DFT results

At the transition-state theory on optB88-vdW//r²SCAN+rVV10 level, bis(ethylcyclopentadienyl)ruthenium adsorbed on AlN(0001) fully covered by NH2 and NH3 in a 3:1 ratio, one per top Al site (1.00 nm² supercell, gas pressure 10 Pa) (remark: not checked against measurements; crowded by its periodic images; the polar slab has an unscreened field) shows a log10 θeq of the intact molecule at 250 °C, neglecting reactions of -4.5. At the transition-state theory on rev-vdW-DF2//r²SCAN+rVV10 level, HfCl4 adsorbed on a full inhibitor layer of methanethiol (bound by MeSH → CH3S* + ½ H2; 6.3 per nm²), less one molecule per cell, on Ru (0001), bare (1.57 nm² supercell, gas pressure 10 Pa) (remark: not checked against measurements; with estimated vibrations) shows a log10 θeq of the intact molecule at 250 °C, neglecting reactions of -0.4. According to transition-state theory on HSE06-D3(BJ)//r²SCAN+rVV10, bis(ethylcyclopentadienyl)ruthenium adsorbed on a full inhibitor layer of butylphosphonic acid (bound by BuPO3H2 + OH* → PC4H10O3* + H2O; 5.6 per nm²), less one molecule per cell, on Cu2O(100) surface bearing 5.6 bridging OH groups per nm², representing the native oxide of copper (1.43 nm² supercell, gas pressure 10 Pa) (remark: not checked against measurements; the reference layer relaxed to a lower form; with estimated vibrations) has a log10 θeq of the intact molecule at 250 °C, neglecting reactions of -8.4. According to transition-state theory on r²SCAN+rVV10, Si2Cl6 adsorbed on a full inhibitor layer of aniline (bound by aniline → C6H6N* + ½ H2; 2.0 per nm²) on bare W(110) (1.48 nm² cell, gas at 10 Pa) (remark: not checked against measurements; with estimated vibrations) has a log10 θeq of the intact molecule at 400 °C, neglecting reactions of 0.0.